Simulation summary

## CsAlMo2O8 in P-3m1, #164
DFT-r2SCAN results
magnetic moment: 0.0 μB per atom

## Rb3ScOF4 in Immm, #71
DFT-r2SCAN results
magnetic moment: 0.0 μB per atom

## Sr2ScO3Cl in P4/nmm
r2SCAN+rVV10 results
magnetic moment: 0.0 μB per atom

## Tm6UO12 in R-3, #148
DFT-r2SCAN results
remark: 4f moments left out
magnetic moment: 0.0 μB per atom

## P2O5 in P321, #150
DFT-r2SCAN results
magnetic moment: 0.0 μB per atom

## LiAgO2 in Pnma
DFT-r2SCAN results
magnetic moment: 0.0 μB per atom

## TlCuZrSe3 in Cmcm
r2SCAN+rVV10 results
magnetic moment: 0.0 μB per atom

## CaTeBrF in P2221
r2SCAN+rVV10 results
magnetic moment: 0.0 μB per atom

## KLu2Te6 in P4mm
r2SCAN+rVV10 results
magnetic moment: 0.0 μB per atom

## AcTeBr in P4/nmm, #129
DFT-r2SCAN results
magnetic moment: 0.0 μB per atom

## LaRu2As2 in I4/mmm
DFT-r2SCAN results
magnetic moment: 0.0 μB per atom

## Lu3As2Te in Immm, #71
r2SCAN+rVV10 results
magnetic moment: 0.0 μB per atom

## MgRhCuSn in F-43m
r2SCAN+rVV10 results
magnetic moment: 0.0 μB per atom

## MgTiO(PO4)F in P2_12_12_1, #19
DFT-r2SCAN results
magnetic moment: 0.0 μB per atom

## Li5Sc6Mg2Al5 in P4/mmm, #123
DFT-PBEsol results
magnetic moment: 0.0 μB per atom

## LiGaF4 in P2_1/c, #14
DFT-r2SCAN results
magnetic moment: 0.0 μB per atom

## BaSnN2 in R-3m, #166
DFT-r2SCAN results
magnetic moment: 0.0 μB per atom

## K2Ba2TeS4 in C2/m, #12
DFT-r2SCAN results
magnetic moment: 0.0 μB per atom

## CaZr2Se4 in P2/m
DFT-r2SCAN results
magnetic moment: 0.0 μB per atom

## KAuZn3 in I4mm, #107
DFT-r2SCAN results
magnetic moment: 0.0 μB per atom

## half-Heusler NbIrGe
DFT-r2SCAN results
magnetic moment: 0.0 μB per atom

## ZrBCl in P-3m1
optB86b-vdW results
magnetic moment: 0.0 μB per atom

## CdP4 in P2_1/c, #14
DFT-r2SCAN results
magnetic moment: 0.0 μB per atom

## Ba2TiWS6 in P-3m1, #164
r2SCAN+rVV10 results
remark: the magnetic order is undecided
magnetic moment: 0.0 μB per atom

## Mg3InSb3 in P2/m, #10
DFT-r2SCAN results
magnetic moment: 0.0 μB per atom

## LiCa2CuP2 in Pnma
DFT-r2SCAN results
magnetic moment: 0.0 μB per atom

## Li2PtAu in I4/mmm
DFT-PBEsol results
magnetic moment: 0.0 μB per atom

## rhombohedral perovskite RbGeI3
r2SCAN+rVV10 results
magnetic moment: 0.0 μB per atom

## AuAlGeTe3 in R3m, #160
r2SCAN+rVV10 results
magnetic moment: 0.0 μB per atom

## Th2AgSi3 in Imm2, #44
DFT-r2SCAN results
magnetic moment: 0.0 μB per atom

## Ta3SnH2 in P42/mmc
DFT-r2SCAN results
magnetic moment: 0.0 μB per atom

## In2Sn2Te3 in R-3m, #166
r2SCAN+rVV10 results
magnetic moment: 0.0 μB per atom